{"compound": "InGa₂B₂As₅", "space_group": "Cm, No. 8", "method": "HSE06 hybrid DFT", "calculated energy gap between occupied and unoccupied states [eV]": 0.179}
{"compound": "Fe₄PdNi₅", "space_group": "Pmmm, No. 47", "method": "PBEsol+SOC", "magnetic moment per atom [μB/atom]": 1.42}
{"compound": "Pd₂Sn₃ (0001)", "space_group": "P6₃/mmc, No. 194", "system": "19.5 Å thick film", "method": "GGA-PBEsol", "calculated band gap E_g [eV]": 0.00}
{"compound": "Ni3Te2Se4", "space_group": "C2/m", "system": "(110) surface, 14.4 Å film", "method": "HSE06 hybrid DFT", "work function [eV]": 5.42}
{"compound": "Sc3Ir2Cu", "space_group": "P4/mmm", "system": "neutral Ir-on-Sc antisite (14-fold site), 24-atom cell, from the pure elements", "method": "r²SCAN+SOC", "E_form [eV]": 1.79}
{"compound": "GeSi₆C (112̄0)", "space_group": "R3m, No. 160", "system": "3.7 Å thick film", "method": "r2SCAN meta-GGA", "γ_surf [J/m2]": 0.98}
{"compound": "ordered ReS₀.₅Te₁.₅", "space_group": "P1̄, No. 2", "system": "ultrathin sheet, 1-layer", "method": "r²SCAN+D3(BJ)-ATM", "EA [eV]": 3.94}
{"compound": "CaMgPt2Al", "space_group": "I-4m2", "system": "(100) surface, 12.3 Å film", "method": "DFT-LDA", "density of states within about 0.2 eV of the Fermi energy [states/eV per atom]": 0.399}